DFT results

AuPd₄Sc₅ (space group P4/mmm) by r2SCAN+SOC (remark: doubtful: it includes the strain energy of another functional's geometry) -> formation energy -0.92 eV/atom
La₈CdMg₅Ge₂ (space group I4/mmm) by PET-OMAD-S (machine-learned potential) -> formation energy -0.38 eV/atom
Sc3FeRu2Si3 (space group Amm2) by r2SCAN -> formation energy -0.82 eV/atom
BiSnSbTe₄ (space group P2/m), isolated sheet, layer count 1 by LAK (remark: doubtful: it includes the strain energy of another functional's geometry) -> formation energy -0.08 eV/atom
Pb2TeSe (space group Pmmm) by PBEsol -> formation energy -0.44 eV/atom
Ni₂CaSiAs (space group I4mm) by PBEsol -> formation energy -0.73 eV/atom
InKSe (space group Cmcm) by r2SCAN+D3(BJ) (remark: doubtful: it includes the strain energy of another functional's geometry) -> formation energy -0.99 eV/atom
Ru₆TiHfC (space group F4̄3m) by r2SCAN -> formation energy -0.35 eV/atom